Compound  Symmetry  Method  r²SCAN linear thermal expansion coefficient α_c at room temperature [×10⁻⁶ K⁻¹]
As1 Cu1 Ge1 Te1  No. 160  r²SCAN+rVV10, quasi-harmonic to first order  8.6